DFT results

| formula | case | method | remark | result |
|---|---|---|---|---|
| gas-phase reaction GaCl2(NSi2H6) → GaCl2 + NSi2H6 | NSi2H6: disilylamido | r2SCAN-D4//PBE0-D3(BJ) | not checked against measurements | bond strength as the dissociation enthalpy at T = 298 K 354.0 kJ/mol |
| the aqueous cleavage of the Hf-O bond of Hf(OH)3-OTi(OH)3 (a cluster model of doped or mixed HfO2) by F⁻ | 3 further explicit waters, etchant at 1 mol/L, an alternative to the lowest path found, a path on which the metal first binds the new group | LC-ωPBE-D3(BJ)/SMD//B3LYP-D4 | this method missed its lab check; the metal has fewer neighbors than in many solids, so may react far more easily than its film; the metal may hold too few waters; ωB97M-V's barriers on metals are below measured ones; forms with a further bridge, which can be much lower, were left out | ΔG‡ at 25 °C (maximum rise in G from the reactants or any prior minimum) 64.1 kJ/mol |